DFT results

ωB97X-D3(BJ) predicts that the gas-phase reaction MoCp2 + SiH3NHSiH3 → MoH(N(SiH3)2)Cp2 (second reactant: a molecular model of an imide bridge; surface modeled: silicon nitride) has an activation entropy at 298 K and 1 bar (from separated reactants, singlet path) of -211.1 J/(mol K) and a zero-point contribution to the activation enthalpy (from separated reactants, singlet path) of 3.3 kJ/mol.
ωB97X-D3(BJ) predicts that the protonolysis reaction SiCl₂(OH)₂(g) + H₂O(g) → SiCl(OH)₃(g) + HCl(g) has an activation entropy at 298 K and 1 bar (from separated reactants, singlet path) of -170.7 J/(mol K) and a zero-point contribution to the activation enthalpy (from separated reactants, singlet path) of 13.0 kJ/mol.
ωB97X-D3(BJ) predicts that the gas-phase protolysis AlCl3 + HBr → AlBrCl2 + HCl has an activation entropy at 298 K and 1 bar (from separated reactants, singlet path) of -137.4 J/(mol K) and a zero-point contribution to the activation enthalpy (from separated reactants, singlet path) of -2.1 kJ/mol.
ωB97X-D3(BJ) predicts that the gas-phase ligand exchange TiF4 + GeH4 → TiHF3 + GeH3F has an activation entropy at 298 K and 1 bar (from separated reactants, singlet path) of -120.3 J/(mol K) and a zero-point contribution to the activation enthalpy (from separated reactants, singlet path) of 4.7 kJ/mol.
ωB97X-D3(BJ) gives the gas-phase abstraction by CH₃ from the cobalt complex Co(tmeda)Cl₂, yielding Co(CH₃N(CH₂)CH₂CH₂N(CH₃)CH₃)Cl₂ and CH₄ (tmeda: tetramethylethylenediamine) (remark: spin-contaminated) an activation entropy at 298 K and 1 bar (from separated reactants, triplet path) of -146.2 J/(mol K) and a zero-point contribution to the activation enthalpy (from separated reactants, triplet path) of -3.0 kJ/mol.
ωB97X-D3(BJ) gives the gas-phase protolysis WF3I3 + HI → WF2I4 + HF an activation entropy at 298 K and 1 bar (from separated reactants, singlet path) of -161.8 J/(mol K) and a zero-point contribution to the activation enthalpy (from separated reactants, singlet path) of 0.5 kJ/mol.
ωB97X-D3(BJ) predicts that the protonolysis reaction SiH₂I₂(g) + HBr(g) → SiHBrI₂(g) + H₂(g) has an activation entropy at 298 K and 1 bar (from separated reactants, singlet path) of -133.8 J/(mol K) and a zero-point contribution to the activation enthalpy (from separated reactants, singlet path) of 1.6 kJ/mol.
ωB97X-D3(BJ) gives the protonolysis reaction SiH(CH₃)₂(OCH₃)(g) + CH₃OH(g) → SiH(CH₃)(OCH₃)₂(g) + CH₄(g) an activation entropy at 298 K and 1 bar (from separated reactants, singlet path) of -178.3 J/(mol K) and a zero-point contribution to the activation enthalpy (from separated reactants, singlet path) of -3.1 kJ/mol.
ωB97X-D3(BJ) gives the protonolysis reaction Ta(CH₃)₃(OH)Cl(g) + H₂O(g) → Ta(CH₃)₃(OH)₂(g) + HCl(g) an activation entropy at 298 K and 1 bar (from separated reactants, singlet path) of -150.1 J/(mol K) and a zero-point contribution to the activation enthalpy (from separated reactants, singlet path) of -4.8 kJ/mol.
ωB97X-D3(BJ) gives the gas-phase reaction WF6 + Si(OH)(OSiH3)3 → W(OH)F5 + SiF(OSiH3)3 (second reactant: a molecular model of a lone silanol; surface modeled: silica) an activation entropy at 298 K and 1 bar (from separated reactants, singlet path) of -215.7 J/(mol K) and a zero-point contribution to the activation enthalpy (from separated reactants, singlet path) of 8.4 kJ/mol.
PBE0-D3(BJ) predicts that the gas-phase reaction Sc(Me-amd)3 → Sc(Me-amd)2(CH3) + CH3NCNCH3 (Me-amd: N,N'-dimethylacetamidinate) (remark: the same calculation in ωB97M-V missed its lab check on main-group barriers; the saddle lies below the separated products; a bond opens before this saddle, over an unknown barrier) has an activation entropy at 298 K and 1 bar (one step) of 19 J/(mol K).
ωB97X-D3(BJ) gives the gas-phase protonolysis CrO₂Cl₂ + (CH₃)₂NNH₂ → CrO₂(CH₃N(CH₃)NH)Cl + HCl an activation entropy at 298 K and 1 bar (from separated reactants, singlet path) of -191.1 J/(mol K) and a zero-point contribution to the activation enthalpy (from separated reactants, singlet path) of 1.2 kJ/mol.